First-principles data

At the PW91 level, FeCoPtNi$_9$ in P3m1 (remark: doubtful: it includes the strain energy of another functional's geometry) shows a mixing enthalpy with respect to P$\bar{3}$m1 Fe$_2$PtNi$_9$ and P$\bar{3}$m1 Co$_2$PtNi$_9$ of -0.270 meV per atom.